First-principles data

According to PET-MAD-S 1.6 (machine-learned potential), a neutral niobium-on-tantalum antisite defect ($\mathrm{Nb_{Ta}}$) (site 2 of 2) in trigonal VNb$_3$Ta$_2$C$_3$ in #156 (36-site supercell, all Δμ = 0 relative to the elemental phases) has a ΔE$_f$ of 0.20 eV.